First-principles data

Calculations on ErCuO2 (space group R-3m, No. 166) with HSE (remark: 4f moments left out) yield a net spin moment of 0.00 μB/atom.
Calculations on AcCuO3 (space group Pm-3m, No. 221) with r2SCAN+U yield a net spin moment of 0.00 μB/atom.
Calculations on La6Sn6V5S22 (space group P-1, No. 2) with r2SCAN+D4 yield a net spin moment of 0.00 μB/atom.
Calculations on Ba2HfSnO6 (space group Fm-3m) with HSE yield a net spin moment of 0.00 μB/atom.
Calculations on La3Lu3MoSb2 (space group P-62m, No. 189) with r²SCAN (remark: the magnetic order is undecided) yield a net spin moment of 0.00 μB/atom.
With r2SCANh, we obtain for W24AsN47 (space group P1, No. 1) a net spin moment of 0.00 μB/atom.
With r²SCAN, we obtain for MgCdZn2S4 (space group Pmm2) a net spin moment of 0.00 μB/atom.
With r²SCAN, we obtain for Ni2GaSi (space group P-6m2, No. 187) a net spin moment of 0.00 μB/atom.
With r2SCAN+rVV10, we obtain for Hf10PdZn3Pb2 (space group Amm2) a net spin moment of 0.00 μB/atom.
Calculations on double perovskite Ba2CdWO6 with r²SCAN yield a net spin moment of 0.00 μB/atom.
With HSE, we obtain for HgSi2O4 (space group Imma, No. 74) a net spin moment of 0.00 μB/atom.
Calculations on Cu6BN (space group P-3m1, No. 164) with r²SCAN yield a net spin moment of 0.00 μB/atom.
Calculations on NiTi13O28 (space group C2/m, No. 12) with r2SCAN+U yield a net spin moment of 0.00 μB/atom.
Calculations on ordered Ge0.2Si0.8 (space group I4_1/a, No. 88) with r²SCAN yield a net spin moment of 0.00 μB/atom.
Calculations on La3Ni7Ge (space group Pn-3m, No. 224) with r²SCAN (remark: the magnetic order is undecided) yield a net spin moment of 0.07 μB/atom.
Calculations on LiGdHg7Zn7Se8S8 (space group Cm) with r2SCAN+rVV10 (remark: the magnetic order is undecided) yield a net spin moment of 0.22 μB/atom.
Calculations on Ba3Th3Ni2Zn4Si6 (space group C2/m) with r²SCAN yield a net spin moment of 0.00 μB/atom.
Experiment gives Fe2O3 (γ (maghemite)) a saturation moment per atom of 0.478 μB. Calculations on Fe2O3 (space group Imma, No. 74) with r2SCAN+U yield a net spin moment of 0.50 μB/atom.
With HSE, we obtain for Ba12HgPt5O18 (space group P-1, No. 2) a net spin moment of 0.00 μB/atom.
With vdW-DF-cx, we obtain for 3R-NbSe2 (space group R3m) a net spin moment of 0.00 μB/atom.
With r²SCAN, we obtain for Yb2LuTaO6 (space group P2_1/c, No. 14) a net spin moment of 0.00 μB/atom.
With r²SCAN, we obtain for Ag2CdSiS4 (space group P21/c) a net spin moment of 0.00 μB/atom.
With r²SCAN, we obtain for HfFe2B4 (space group Immm, No. 71) (remark: the magnetic order is undecided) a net spin moment of 0.71 μB/atom.
Calculations on KNaY2ZrSb2Cl2 (space group P4/nmm, No. 129) with r²SCAN yield a net spin moment of 0.00 μB/atom.
With r2SCAN+rVV10, we obtain for RaBaPt (space group F-43m, No. 216) a net spin moment of 0.00 μB/atom.
Calculations on Cu2Mo4O13 (space group P2/c, No. 13) with r²SCAN yield a net spin moment of 0.00 μB/atom.
Calculations on AlNbCl8 (space group P41) with r2SCAN+rVV10 yield a net spin moment of 0.00 μB/atom.
With r²SCAN, we obtain for AlSi4C4N (space group Pmn2_1, No. 31) a net spin moment of 0.00 μB/atom.
With HSE, we obtain for Mg3HgO2F4 (space group C2/m) a net spin moment of 0.00 μB/atom.
With r²SCAN, we obtain for ordered Hg0.2Cd0.8O (space group I4/m, No. 87) a net spin moment of 0.00 μB/atom.
Calculations on Au2SiTe3 (space group Cc, No. 9) with HSE yield a net spin moment of 0.00 μB/atom.
Calculations on ordered Mg0.75Zn0.25O (space group I4/mmm, No. 139) with r2SCAN+rVV10 yield a net spin moment of 0.00 μB/atom.